First-principles data

1. H-terminated Si(100)-(2×1) (one H per dimer atom) after addition of 2.5 HCl per nm², recoil ejection of Cl from the surface, kick along the outward normal to the Cl atom, which has 1 Cl-Si bond to the surface and is outermost, 1.18 nm² cell at 0 K: r²SCAN molecular dynamics (remark: this method missed its lab check on differences between elements' cohesive energies; from the kinematics of one elastic head-on hit from behind, so not a sputtering threshold) He ion energy at which the maximum energy transfer equals the threshold recoil energy 12.8 eV, Ne ion energy at which the maximum energy transfer equals the threshold recoil energy 5.05 eV, Ar ion energy at which the maximum energy transfer equals the threshold recoil energy 4.68 eV, Kr ion energy at which the maximum energy transfer equals the threshold recoil energy 5.59 eV, Xe ion energy at which the maximum energy transfer equals the threshold recoil energy 6.97 eV, electron energy E_e required to produce the threshold recoil in a head-on elastic collision 70.5 keV